DFT results

## rhodium (No. 225), brittle cleavage on a (111) plane containing an interstitial hydrogen layer, H areal density 8.0 nm⁻², i.e. 1 per 2 in-plane primitive cells, uncharged cell, interlayer spacing 2.19 Å at the cut
r2SCAN+rVV10 on r2SCAN geometries results
remark: not checked against measurements
change in rigid work of separation per H atom relative to the pure crystal: -0.70 eV
maximum traction under rigid separation (estimated at the r2SCAN peak-traction opening): 31.4 GPa
relative change in cohesive strength vs. the pure crystal (estimated at the r2SCAN peak-stress separation): -15.2 %

## Cl on O's site in amorphous In-Ga-Zn oxide (In:Ga:Zn = 3:2:1), at an O site originally bonded to Ga at 1.88 Å, Ga at 1.89 Å, In at 2.25 Å, In at 2.29 Å
DD-PBE0 results
remark: a learned potential made the glass; not checked against measurements; one site in one model; one of its charges may have a lower form; includes a lasting rearrangement of the glass
transition level ε(+1/-1) measured down from the CBM: -0.25 eV

## 4H-silicon carbide, vacancy-scandium pair (V_C–Sc_Si), on a hexagonal C lattice site and a quasi-cubic Si lattice site, total spin moment 0 μB in the +1 charge state and 1 μB in the 0 charge state
HISS results
remark: such values missed their lab check
vertical emission energy for radiative electron capture at charge state +1: 1.32 eV
vertical optical ionization energy, electron to the conduction band, initial charge state 0: 2.41 eV
vertical photoluminescence energy for hole capture at charge 0: 1.27 eV
vertical optical ionization energy, hole to the valence band, initial charge state +1: 2.36 eV

## clean (110) surface of molybdenum, band of the bend of CH bonded to two C and Mo (the 3rd highest in wavenumber of 3 such; 2 modes per cell) at the reacting site after the step C5H5* → C5H4* + H* (earlier: Cp is adsorbed alone), slab model with a cell area of 1.1 nm²
r2SCAN+rVV10 results
remark: such values missed their lab check in r2SCAN+rVV10; the product may have lower forms
harmonic wavenumber of the lowest mode in the band: 803 cm⁻¹
harmonic wavenumber of the highest mode in the band: 813 cm⁻¹

## monoclinic HfO2 (P21/c), Si on Hf's site next to interstitial Cu, charge +2, spin 1/2, about C1 symmetry, nucleus: O with 1 Si at 1.84 Å, 1 Cu at 1.91 Å and 2 Hf at 2.40 to 2.42 Å, 1.91 Å from the atom with the most spin
DFT-HSE06 results
¹⁷O principal hyperfine coupling constant (smallest in magnitude): -13.7 MHz
oxygen-17 hyperfine interaction tensor eigenvalue with the middle absolute value: -13.8 MHz
¹⁷O principal hyperfine coupling constant (largest in magnitude): -66.7 MHz
core contribution to the ¹⁷O Fermi contact term: 14.1 MHz

## SiO2 on Si0.75Ge0.25(001) pseudomorphic to Si, Si dangling bond (backed by two Si and one Ge, a centre of the Pb family) with Al in place of the Si near the interface, z = 0.9 Å into Si0.75Ge0.25, with z = 0 at interface 1
HISS results
remark: one site in one model; a hybrid's energy for a metal is a doubtful reference; not checked against measurements
passivation reaction energy (negative if exothermic) exchanging atoms with fcc Al and Si (Fermi level at mid-gap of Si0.75Ge0.25): -0.13 eV

## dissociation of CoCl2* into CoCl* and Cl* on the Si-terminated CoSi2(111) surface precovered with 16.1 Si atoms/nm², periodic surface cell of 1.12 square nanometres
optB88-vdW//rev-vdW-DF2 results
remark: the same calculation in rev-vdW-DF2 missed its lab check on clean surfaces' barriers
transition-state energy relative to the separately adsorbed products: 0.99 eV
ETS relative to the gas-phase reactant: -2.52 eV
transition-state energy relative to that on the clean surface, both referenced to the gas phase: 0.59 eV

## diamond cubic Si (Fd-3m), Ge on Si's site next to Te on Si's site, charge 0, atom: Si with 3 Si at 2.34 Å and 1 Te at 2.63 Å, 2.6 Å from the defect
PBEsol ΔSCF on r2SCAN geometries results
remark: such values missed their lab check; one k-point can split like atoms by about 0.3 eV; the frozen core may make Si's shifts 10 to 20% too large; less sure, as charge may have moved towards the hole
Si 2p XPS chemical shift relative to the defect-free host: 0.33 eV

## wurtzite aluminum nitride, substitutional zirconium impurity at the aluminum site, charge 0, spin 1/2, about Cs symmetry, nucleus: N with 3 Al at 1.87 Å and 1 Zr at 2.22 Å, 2.22 Å from the atom with the most spin
r2SCAN on HSE06 geometries results
remark: in a test radical the isotropic part was over 25% off the all-electron value
a_iso(¹⁴N): -0.46 MHz
dipolar hyperfine coupling T of ¹⁴N (A∥ = A_iso + 2T): 1.52 MHz

## near-interface H_i at the GaN(0001)/Al2SiO5 interface, within GaN at 3.9 Å from interface 1, formed by its Ga face (0001) and Al2SiO5, bonding changes from 1 N at charge +1 to 3 Ga at charge -1
HISS results
remark: one site in one model; its depth differs with its charge; the same calculation in HSE06 missed its lab check
Fermi level position above the GaN VBM where the stable charge state changes between +1 and -1: 3.33 eV

## antiferrodistortive strontium titanate, substitutional cobalt impurity at the titanium site, charge -1, spin 2, about C1 symmetry, nucleus: Ti with 6 O at 1.87 to 2.06 Å, 3.88 Å from the atom with the most spin
DFT-HSE06 results
remark: hardly checked against measurements for such a metal; the ground state is unsure; some of the distortion may be the host's own
isotropic HFCC of titanium-47: -1.55 MHz
axial component of the ⁴⁷Ti hyperfine tensor, (A∥ − a_iso)/2: -0.25 MHz

## β-Si3N4(0001) covered with NH2 (6.0 nm⁻²) and NH (6.0 nm⁻²), band of the scissor of NH2 bonded to Si (3 modes per cell) at the reacting site before the step N-H* + Ru(EtCp)(dmpd) → N-Ru(EtCp)* + Hdmpd (dmpd = 2,4-dimethylpentadienyl), slab model with a cell area of 1.5 nm²
rev-vdW-DF2 results
remark: not checked against measurements
infrared band strength per cell for out-of-plane polarisation: 86 km/mol

## 2H-tungsten diselenide, tungsten monovacancy, total spin moment of 2 μB in the 0 charge state and 3 μB in the -1 charge state, with a metastable structure in the 0 charge state
DFT-HSE06 results
remark: the spin is unsure; such energies were too low in their lab check
vertical emission energy for radiative electron capture at charge state 0: 0.92 eV
vertical optical ionization energy, electron to the conduction band, initial charge state -1: 1.12 eV
vertical photoluminescence energy for hole capture at charge -1: 0.32 eV
vertical optical ionization energy, hole to the valence band, initial charge state 0: 0.52 eV

## β-gallium oxide, vacancy-calcium pair (V_Ga–Ca_Ga), Ga sites with 4 O ligands, mean bond length 1.84 Å, and 6 O ligands, mean bond length 2.00 Å, net spin moment 1 μB when the charge is +1 and 2 μB when it is 0
HISS + one-dimensional multiphonon theory with HSE06 coupling results
remark: the same atoms are lower as another defect; the spin is unsure; may be a broken-symmetry spin state; the host also self-traps holes; such values missed their lab check badly, and real capture can be far faster
σp(T = 300 K) for direct multiphonon capture of a hole at a defect of charge 0: 8.1e-16 cm²

## shorted MIM structure with cobalt-terminated CoAl(001) plates and a (001)-oriented P4mm PbTiO3 insulator, 16 cation planes thick, ending in TiO2 below and PbO above, CsCl-type CoAl strained to fit the film, abrupt single-domain model, polarized away from the top interface, at the interface that the polarization points away from
r2SCAN+rVV10 results
remark: not checked against measurements
distance between the film's outermost cation plane and the first electrode plane: 2.36 angstrom
buckling of the first electrode layer: 0.23 angstrom
total Bader charge in the interface-side half of the electrode slab: 1.60 e/nm²
mean Bader charge on the outermost oxygen atoms of the film: -1.17 e
maximum height of the film's O atoms above its outermost cation plane: 0.43 angstrom

## uncoated TiN(100) substrate, ordered monolayer of the carboxylic acid C7HF5O2 (R-COOH → RCOO* + ½ H2, R = pentafluorophenyl), grafting density 3.74 molecules/nm², 2 per simulation cell
optB88-vdW on rev-vdW-DF2 geometries results
remark: not checked against measurements; noisy by about 0.05 eV
φ (uncoated substrate): 3.20 eV

## an extra Pt atom in hydrogenated amorphous silicon carbonitride (SiCN:H) with 39% H, charge +2, Fermi level at mid-gap, mean over cells' lowest sites
DFT-r2SCAN results
remark: not checked against measurements; the glass is a bond-switching model; the glass settled further in some cells
E_sol vs. bulk Pt: 3.81 eV
solution energy referenced to the isolated Pt atom: -1.86 eV

## quartz (silica) (No. 154), lithium-aluminum pair (Li_i–Al_Si), charge-state-specific ground-state geometry
DFT-HSE06 results
remark: not checked against measurements
transition level ε(+1/0) measured from the VBM: 0.28 eV
linear pressure coefficient of ε(+1/0) − E_VBM: 9 meV/GPa
d[EC − ε(+1/0)]/dP: 96 meV/GPa

## the reaction SiF4* → SiF3* + F* on Si-terminated ZrSi2(021) (axes c < a < b)
r2SCAN+rVV10//rev-vdW-DF2 results
remark: not checked against measurements
reaction energy for separately adsorbed reactants and products: -0.92 eV

## zinc-blende gallium arsenide, vacancy-silicon pair (V_Ga–Si_As), charge -1, spin 1/2, about Cs symmetry, nucleus: Ga with 4 As at 2.45 to 2.47 Å, 2.46 Å from the atom with the most spin, mean of 2 alike
PBEsol on HSE06 geometries results
remark: this charge is never the stable one; not a gapped ground state in this method
net spin within the atom's Voronoi cell: 0.016 electrons

## shorted MIM capacitor with a wurtzite Al0.67Sc0.33N(0001) dielectric and Pt(111) electrodes, 8 cation planes thick, ordered alloy with zigzag chains of the rarer cation, fcc Pt strained to fit the film, abrupt single-domain model, with W in place of the metal of the electrode's first plane at its top interface, polarized away from the top interface, planes counted from the interface that the polarization points away from
r2SCAN+rVV10 results
remark: not checked against measurements
Fermi-level density of states of cation layer 1: 0.034 per eV per cation
Fermi-level density of states of cation layer 2: 0.0034 per eV per cation
Fermi-level density of states of cation layer 3: 0.00042 per eV per cation
Fermi-level density of states of cation layer 4: 4.6e-05 per eV per cation
Fermi-level density of states of cation layer 5: 0.00024 per eV per cation
Fermi-level density of states of cation layer 6: 0.00053 per eV per cation

## amorphous In-Ga oxide (In:Ga = 3:1), O atom (bonded to 2 In and 1 Ga; 2.53 Å from the defect) at interstitial H (charge -1; as a hydroxyl; nearest metals Ga at 2.4 Å, In at 2.4 Å, In at 2.5 Å, In at 2.7 Å and In at 3.5 Å)
HSE06 on r2SCAN geometries results
remark: such values missed their lab check; a learned potential made the glass; metals trap two of the electrons, and in HSE06 such forms are almost never as stable as charge +1; includes a lasting rearrangement of the glass; the sign means little, as η is near 1
¹⁷O quadrupole coupling constant (C_Q): -4.37 MHz

## cleavage of SiHCl3* into SiHCl2* and Cl* on the (111) face of Ni/Si-terminated NiSi predosed with 1.9 Me-amd per square nanometre, 1.54 nm² cell, Me-amd: N,N'-dimethylacetamidinate
RPBE//rev-vdW-DF2 results
remark: not checked against measurements; the layer rearranges into a higher form than its reference, and a lower one may exist; the search may have missed a lower arrangement of the layer
reaction energy for separately adsorbed reactants and products: -2.01 eV

## reaction chd* → cyclo[CH2CHCHCHCHCH]* + H* on Ru(0001) precovered with 1.3 PhEt per nm², 1.59 nm² cell, PhEt: ethylbenzene, chd: 1,3-cyclohexadiene
rev-vdW-DF2 results
carbon-hydrogen distance in the activated complex (bond being broken): 1.36 angstrom
transition-state imaginary-mode wavenumber with immobile slab atoms, sign dropped: 418 cm⁻¹
net Bader charge of the adsorbate at the transition state: -0.47 e
change in forward activation energy on including zero-point energy: -0.12 eV

## the aqueous cleavage of the Ge-Ge bond of GeH2(GeH3)-GeH3 (a cluster model of germanium) by OH⁻, 2 further explicit waters, etchant at 1 mol/L, direct path with no adduct
ωB97M-V/SMD//B3LYP-D4 results
remark: this method missed its lab check
ΔEel(separated reactants → reactant complex): -21.0 kJ mol⁻¹
electronic energy of the post-cleavage intermediate (new group on the central atom) minus the sum of the electronic energies of the isolated reactants: 14.8 kJ mol⁻¹
ΔE(TS2, H transfer) relative to separated reactants: 63.8 kJ mol⁻¹
electronic energy of the exit-channel complex relative to the separated-reactant asymptote: -6.3 kJ mol⁻¹

## amorphous Ga-Zn oxide (Ga:Zn = 1:2), Ga atom (with a share of the trapped electrons; neighbours O at 1.88, 1.95 and 1.97 Å; nearest metal Zn at 2.40 Å; 5.83 Å from the defect) at interstitial H (charge -1; as a hydroxyl; nearest metals Zn at 2.2 Å, Zn at 2.4 Å, Zn at 2.5 Å, Zn at 2.6 Å and Zn at 2.7 Å)
DFT-r2SCAN results
remark: such values missed their lab check; a learned potential made the glass; metals trap two of the electrons, and in HSE06 such forms are almost never as stable as charge +1; includes a lasting rearrangement of the glass
C_Q (e²qQ/h) of ⁷¹Ga: -31.1 MHz
electric-field-gradient (EFG) asymmetry η: 0.51

## Ag-doped polar orthorhombic HfO2 (Pca2₁) with Ag on 6.25% of cation sites and charge-compensating vacancies on 4.69% of O sites, σ = 0, single SQS configuration, Hf30Ag2O61
DFT-r2SCAN results
remark: not checked against measurements; uncertain, as one strain is very soft
bulk modulus (Voigt–Reuss–Hill average): 201 GPa
isotropic aggregate shear modulus, (GV + GR)/2: 89 GPa

## GaN(10-10), with one NH2 on each top Ga and one H on each top N, surface Ga atom (bonded to 3 N, and to C of the adsorbate; 1.7 Å below the adsorbate-free surface's top heavy atom) beside reacted CO (turned into CH2NO (with NH2 from the slab, on Ga)), coverage 1.01 per nm²
PBEsol ΔSCF on r2SCAN+rVV10 geometries results
remark: its lab check passed, but had no case like this; other products may be lower
gallium 2p3/2 core-electron binding energy shift (ΔCEBE) from the same level in the substrate: 0.09 eV

## HfN (Fm-3m), dissolved Be, rich limits set by the pure elements or spontaneous vacancies, ignoring other compounds
DFT-r2SCAN results
remark: not checked against measurements
activation energy for interstitial diffusion at equilibrium under Hf-rich conditions, referenced to the most stable site: 5.77 eV
activation energy for interstitial diffusion at equilibrium under N-rich conditions, referenced to the most stable site: 5.81 eV

## non-crystalline Ga-Zn oxide of metal composition Ga:Zn = 1:1, O atom (bonded to 2 Ga and 1 Zn; 3.07 Å from the defect) at an O vacancy holding one H (charge +1; as H on metal; the missing O was bonded to 2 Ga and 1 Zn; nearest metals Ga at 1.8 Å, Zn at 2.0 Å, Ga at 3.1 Å, Ga at 3.5 Å and Zn at 3.6 Å)
DFT-r2SCAN results
remark: such values missed their lab check; a learned potential made the glass
¹⁷O quadrupole coupling constant (C_Q): 4.72 MHz
electric-field-gradient (EFG) asymmetry η: 0.61

## bare MgO (100) substrate, N atom (in a molecule with no bond to the surface; bonded to H and 2 Si) of intact adsorbed SiMe3(NHSiMe3), at a coverage of 0.71/nm²
PBEsol ΔSCF on r2SCAN+rVV10 geometries results
remark: not checked against measurements
N 1s XPS binding-energy shift relative to N bonded to H and 2 Si in SiMe3(NHSiMe3) vapour: -0.46 eV

## H_i in a-In-La-O (In:La = 5:1), in charge state +1, bonded as H–O(In)3 with O–In distances 2.14, 2.29, 2.43 Å, next O 2.05 Å from H
DFT-r2SCAN results
remark: a learned potential made the glass; this method's wavenumbers just missed their lab check
O-H stretching mode frequency (harmonic): 3539 cm⁻¹
O–H distance: 0.976 angstrom
Bader charge of H: 0.58 e